Calculated properties

GeO$_{2}$ (germanium dioxide) in No. 155 by WC → calculated band gap 3.02 eV [observed: GeO2 (rutile, P42/mnm): band gap 4.68 eV]
ordered Si$_{0.5}$Ge$_{0.5}$O$_{2}$(1 0 0) slab in No. 65, 6.1 Å thin film by HSE06@PBE → calculated band gap 4.91 eV